Task: estimate the PBEsol ΔSCF on HSE06 geometries result for an O atom (bonded to 2 Si at 1.61 to 1.62 Å with an angle of 131°; 3.4 Å from the defect's centre; 1.4 Å into the amorphous SiO2 from the interface) at a Si dangling bond (backed by three Si, a model of the Pb1 centre) (charge 0; spin moment 1 μB; 0.7 Å into the Si from the interface) in a stack of (001)Si/SiO2 structure (remark: atoms' shifts narrowly missed their lab check; one small model of the interface).
Answer: O 1s binding energy shift due to initial-state effects, relative to the line averaged over the interior of the amorphous SiO2 before the defect is introduced -0.06 eV and screening contribution to the O 1s binding-energy shift with respect to the average inside the a-SiO2 without the defect -0.69 eV

Task: estimate the optB88-vdW//r2SCAN+rVV10 result for the reaction Hacac → C5H7O2* + H* (by C-H scission; Hacac = acetylacetone (enol)) on bare Co(0001) (0.84 nm² cell) (remark: not checked against measurements).
Answer: ΔE, separated reactants → adsorbed products, annealed surface -1.22 eV

Q: What does scalar-relativistic r2SCAN give for a single gas-phase pair of neutral Ba and Os atoms (different orbitals for different spins, lowest state found)?
A: The number of excess majority-spin electrons at a distance of 1.6 Å is 0.00, the number of excess majority-spin electrons at a distance of 1.8 Å is 0.00, the number of excess majority-spin electrons at a distance of 2 Å is 2 and the number of excess majority-spin electrons at a distance of 2.2 Å is 2.

Task: estimate the r2SCAN+rVV10 result for the reaction Si3H8(g) → Si2H5* + SiH3* (dissociative adsorption) at neighbouring atoms of two dimers in one row (bare Si and bare Si) on H-terminated Si(001)-(2×1) except at the reaction site (2.36 nm² supercell) (remark: not checked against measurements).
Answer: adsorption energy before reaction (negative if bound) -0.50 eV and ΔE_rxn from the separated reactants to the product -2.83 eV

Q: What does r2SCAN+rVV10 give for tetragonal P42/nmc HfO2 with Al substituting 12.5% of the cation sites and charge-compensating vacancies on 3.12% of the O sites (in-plane lattice fixed to the polar phase's (001) plane at +2% biaxial strain, most stable orientation of this phase, one Hf28Al4O62 special quasirandom structure) (remark: the tetragonal cell is distorted, and is tetragonal only on average)?
A: The effective coordination of Al atoms is 4.2, the mean bond length at Al sites is 1.806 Å, the effective coordination of Hf atoms is 6.2, the mean bond length at Hf sites is 2.122 Å, the effective coordination of O atoms is 2.9 and the mean bond length at O sites is 2.069 Å.

Q: What does DFT (r2SCAN) give for a substrate-free layer, 3.91 nm thick, parallel to the (111) plane of Al (Fm-3m, No. 225) (17 monolayers)?
A: The relaxed interlayer distance between layers 1 and 2 from the top is 2.320 Å, the relaxed interlayer distance between layers 2 and 3 from the top is 2.295 Å and the relaxed interlayer distance between layers 3 and 4 from the top is 2.309 Å.

Task: estimate the harmonic transition-state theory on r2SCAN+rVV10//rev-vdW-DF2 result for H2* + F* → HF* + H* on the mixed silicon–titanium-terminated (0001) surface of Ti5Si3 (remark: the same calculation in rev-vdW-DF2 missed its lab check on barriers; run without spin, with rev-vdW-DF2's change with spin added; the program warned about an electronic state; a much lower path may exist).
Answer: 200 °C forward rate constant per site at unit coverages, log10(k/s⁻¹) -18.4, 300 °C forward rate constant per site at unit coverages, log10(k/s⁻¹) -13.0, 400 °C forward rate constant per site at unit coverages, log10(k/s⁻¹) -9.3 and log10 of the reverse rate constant in s⁻¹ at 300 °C, per site at unit coverages -3.3

Q: What does ωB97X-D3(BJ) give for gaseous BO (name: boron monoxide)?
A: The charge on the B atom from Hirshfeld population analysis (HPA) is 0.34 e, the charge on the O atom from Hirshfeld population analysis (HPA) is -0.34 e, the Hirshfeld spin population on the B atom is 0.99 and the Hirshfeld spin population on the O atom is 0.01.

Q: What does PBE0-D3(BJ) give for the gas-phase reaction MgEt2 + H2O → MgEt(OH) + C2H6?
A: The magnitude of the imaginary frequency at the transition state is 728 cm⁻¹, the interatomic distance between oxygen and hydrogen in the transition state, for the bond that breaks is 1.117 Å, the interatomic distance between magnesium and carbon in the transition state, for the bond that breaks is 2.226 Å, the internuclear distance of the partially formed C-H bond in the activated complex is 1.600 Å and the internuclear distance of the partially formed Mg-O bond in the activated complex is 1.990 Å.

Task: estimate the PBE0-D3(BJ)//ωB97X-D3(BJ) result for electron-induced heterolytic cleavage of gas-phase BO into the B cation and the O anion (remark: not checked against measurements).
Answer: thermochemical threshold at 0 K 15.60 eV

Task: estimate the r2SCAN+rVV10 result for tetragonal P42/nmc Hf0.5Zr0.5O2 with Ho substituting 6.25% of the cation sites and charge-compensating vacancies on 1.56% of the O sites (fully relaxed, single Hf15Zr15Ho2O63 SQS) (remark: not checked against measurements).
Answer: smallest pseudocubic lattice constant 5.080 Å, second-longest pseudocubic lattice parameter 5.089 Å and largest of the three pseudocubic cell lengths 5.166 Å

Q: What does rev-vdW-DF2 give for an ordered monolayer of the thiol C10H5F17S (R-SH → RS* + ½ H2, R = 1H,1H,2H,2H-perfluorodecyl) on bare TiN(100) (3.74 molecules per nm², 2 per cell)?
A: The n(gauche) for the tail bonds is 0 per cell, the mean number of adsorbate–substrate bonds is 2 per molecule and the average S–Ti bond length (molecule–surface) is 2.63 Å.

Q: What does PBE0-D3(BJ)//ωB97X-D3(BJ) give for the gas-phase dissociative ionization e⁻ + Hf(MeCp)2Me(OMe) → Hf(MeCp)2(OMe)⁺ + CH3 + 2 e⁻ (remark: not checked against measurements)?
A: The thermochemical threshold at 0 K is 7.97 eV.

Q: What does r2SCAN + transition-state theory with r2SCAN vibrations give for Al3Lu (Pm-3m, No. 221) (0.2 at% Al above stoichiometry) (remark: this method missed its lab check on diffusion in compounds; a lower path may exist)?
A: The Ea(Df.u., 300 °C) for net transport of whole formula units, non-tracer is 3.72 eV, the log10 of the mass-transport (not tracer) diffusion coefficient of whole formula units in cm²/s at 100 °C is -51.1, the log10 of the mass-transport (not tracer) diffusion coefficient of whole formula units in cm²/s at 300 °C is -33.6, the log10 of the mass-transport (not tracer) diffusion coefficient of whole formula units in cm²/s at 400 °C is -28.7, the Arrhenius prefactor of the formula-unit diffusivity for net mass transport, non-tracer is 0.1 cm²/s and the activation volume ΔV* of the net-transport diffusion coefficient of complete formula units (not a tracer coefficient) is 1.60 atomic volumes.

Task: estimate the HSE06 (partly with r2SCAN force constants) + T-matrix and Boltzmann transport result for the Sn_Hf defect in baddeleyite-type HfO2 (q = -2, defect density 1×10²⁰ cm⁻³, RTA at 300 K, without phonon-carrier scattering) (remark: the same calculation in r2SCAN missed its lab check on dopants that give free carriers; the defect's scattering is probably a little low; the host's anharmonic force constants fit less well than usual).
Answer: upper cutoff frequency for 50% of the cumulative phonon thermal conductivity 2.2 THz and MFP at the 50% point of the phonon thermal conductivity accumulation function 37 nm

Q: What does hybrid DFT (HSE06) give for an O vacancy near the (11-20)-oriented 4H-SiC/SiO2 interface (a-SiO2 side, 2.0 Å from interface 1, site with 2 Si nearest neighbors) (remark: one site in one model; one charge is only metastable; the carrier is trapped on other atoms nearby; this method missed its lab check)?
A: The Et − Ev (0/-1), 4H-SiC is 3.33 eV, the 0/-1 transition level below the CBM of 4H-SiC is -0.19 eV, the (0/-1) charge transition level above the a-SiO2 VBM is 5.69 eV and the E_CBM(a-SiO2) − ε(0/-1) is 1.78 eV.

Q: What does r2SCAN+rVV10//rev-vdW-DF2 give for the decomposition of adsorbed Mo(NH3)F5 to adsorbed MoF5 and NH3 over the Mo/N-terminated (001) surface of β-Mo2N (remark: the same calculation in rev-vdW-DF2 missed its lab check; may include the slab's own magnetism; the top lies below the separated reactants or products)?
A: The activation energy (Ea) relative to the adsorbed reactant state is -0.26 eV.

Q: What does DD-PBE0 on r2SCAN+rVV10 geometries give for a (111) superlattice of rock-salt MgO and BeO (4 and 2 cation planes in turn, stress-free, space group P1) (remark: not checked against measurements; the rock-salt cell is partly reconstructed; functionals give different space groups)?
A: The calculated bandgap is 7.51 eV.

Task: estimate the r2SCAN+rVV10 result for the reaction Mo(cht)(CO)3 → Mo(cht)(CO)2* + CO (Mo(cht)(CO)3 = tricarbonyl(cycloheptatriene)molybdenum) at a full inhibitor layer of bis(dimethylamino)dimethylsilane (bound by SiMe2(NMe2)2 + H* → SiC4H12N* + C2H7N; 1.8 per nm²) on OH-terminated amorphous Al2O3 (7.2 OH nm⁻²) (surface cell area 1.11 nm²) (remark: not checked against measurements; one patch of a glass that a learned potential made; the slab has a lower form).
Answer: reaction energy to the fully separated products, referenced to the separated reactants 1.78 eV

Q: What does DFT (r2SCAN) give for CoSi2 (Fm-3m, No. 225) (C1 (fluorite) structure, fully relaxed tensile deformation in the [221] direction)?
A: The transverse strain along [1-10] at 1% tensile strain is -0.1 %, the transverse strain along [1-10] at 2.5% tensile strain is -0.3 %, the transverse strain along [1-10] at 5% tensile strain is -0.6 %, the transverse strain along [1-10] at 7.5% tensile strain is -0.9 %, the transverse strain along [1-10] at 8.8% tensile strain is -1.4 % and the transverse strain along [1-10] at 10% tensile strain is -1.9 %.

Task: estimate the rev-vdW-DF2//r2SCAN+rVV10 result for the reaction ZrCl3* + F* + HCl(g) → ZrCl4* + HF(g) at a top Zr atom (originally bonded to already come out onto the surface, 6.4 Å from its site, and has 6 F) on fluorinated m-ZrO2(-111) with 18.0 F/nm² (reconstructed surface, 1.33 nm² cell) (remark: not checked against measurements; a state may be metastable; the surface has many rebuilt forms, and lower ones may exist; the surface is metastable, as it has a lower form).
Answer: reaction energy of ligand uptake 0.51 eV

Q: What does ωB97X-D3(BJ) give for gaseous WCl4Br (name: bromotetrachlorotungsten)?
A: The zero-point energy is 0.171 eV, the harmonic wavenumber of the lowest-frequency vibration is 55 cm⁻¹ and the highest normal-mode frequency (harmonic) is 434 cm⁻¹.

Q: What does optB88-vdW//rev-vdW-DF2 give for CH3CH2C/MoSi2(110) (tetragonal phase, Mo/Si-terminated) (remark: the same calculation in rev-vdW-DF2 missed its lab check)?
A: The ΔE_form (ref. CH4(g) and H2(g)) is 1.43 eV.

Q: What does PBEsol on r2SCAN geometries give for Si migration by the vacancy mechanism in Ta2N (P-31m) (on Ta's site, paired with a vacancy of Ta, rich limits set by the pure elements or spontaneous vacancies, ignoring other compounds) (remark: the same calculation in r2SCAN missed its lab check; diffusion in real samples may be far faster)?
A: The diffusion activation energy at the equilibrium vacancy concentration under Ta-rich conditions is 5.31 eV and the diffusion activation energy at the equilibrium vacancy concentration under N-rich conditions is 3.72 eV.

Q: What does r2SCAN+rVV10 give for bare InAs(110) with adsorbed AlMe2Cl (molecular adsorption, coverage 0.64 nm⁻²)?
A: The total Bader charge summed over the adsorbate atoms, net of nuclear charge is 0.01 e and the ΔE_vac on adsorption is 0.09 eV.

Task: estimate the r2SCAN+rVV10 on rescaled r2SCAN geometries result for H_i migration in V2AlC (P63/mmc, No. 194) (remark: not checked against measurements).
Answer: migration energy Em within the (001) plane excluding ZPE 0.42 eV and ZPE-corrected (001) in-plane migration barrier (ZPE from r2SCAN) 0.46 eV

Q: What does DFT (r2SCAN) give for the N_i defect in Al3Sc (Pm-3m, No. 221) (most favorable position, N surrounded by 4 Al and 2 Sc atoms)?
A: The ħω_min of the three N normal modes (frozen host) is 53 meV, the second-lowest of the three local vibrational mode energies of N (host atoms fixed) is 53 meV and the highest N vibrational frequency ħω in the rigid-lattice approximation is 66 meV.

Q: What does HISS give for substitutional F at the O site in a-InGaZnO with In:Ga:Zn = 2:1:2 (first shell of the O site before the defect is introduced: Ga at 1.90 Å, Zn at 2.05, 2.05 and 2.05 Å) (remark: a learned potential made the glass; not checked against measurements; one site in one model)?
A: The energy change on filling the oxygen vacancy from ½F2 (charge 0 before and +1 after, Fermi level at the conduction band edge, negative if favourable) is -5.08 eV and the energy change on filling the oxygen vacancy from ½F2 (charge +2 before and +1 after, Fermi level at the conduction band edge, negative if favourable) is -4.73 eV.

Q: What does DD-RSH-CAM give for the Ru_i defect in B-Nb2O5 (remark: a lower state may be missing; less sure for a partly filled d or f shell; this method missed its lab check)?
A: The ε(5+/4+) − Ev is 1.97 eV, the Ec − ε(5+/4+) is 2.99 eV, the ε(4+/3+) − Ev is 2.52 eV, the Ec − ε(4+/3+) is 2.44 eV, the ε(3+/2+) − Ev is 2.91 eV and the Ec − ε(3+/2+) is 2.06 eV.

Q: What does DFT (r2SCAN) give for an O atom (bonded to 2 In, 1 Ga and 1 Zn at 1.98 to 2.23 Å) in InGaZnO4 in the amorphous phase (melt-quench model no. 6, without defects) (remark: such values missed their lab check; a learned potential made the glass)?
A: The nuclear quadrupole coupling constant C_Q of ¹⁷O is -3.03 MHz and the asymmetry parameter of the nuclear quadrupole interaction is 0.56.

Task: estimate the ωB97M-V/SMD//B3LYP-D4 result for the aqueous cleavage of the B-O bond of [B(OH)F2-OSiH3]⁻ (a cluster model of borosilicate glass) by HF (explicit solvation by 3 extra waters, 1 molar etchant, dissociative channel) (remark: this method missed its lab check; rough, as its top isn't a saddle).
Answer: electronic part (gas phase) of the Gibbs activation barrier at 25 °C -29.9 kJ/mol, continuum solvation contribution to the Gibbs energy of activation at 25 °C 57.0 kJ/mol, zero-point energy contribution to the Gibbs free energy of activation at 25 °C 2.7 kJ/mol, ΔH‡_thermal (25 °C, excl. ZPE) 3.8 kJ/mol and -TΔS term in the Gibbs free energy barrier at 25 °C 39.8 kJ/mol

Q: What does DFT (r2SCAN) give for the Hg_Si defect in alpha-quartz SiO2 (P3221, No. 154) (spin-polarized, total moment 1 μB at charge state -1 and 0 μB at charge state -2, not the lowest-energy structure but a metastable one at charge state -2) (remark: from an extrapolated curve; such barriers missed their lab check, and real ones can be far lower)?
A: The hole capture barrier Eb (classical, CCD, initial charge state q = -2) is 2.45 eV.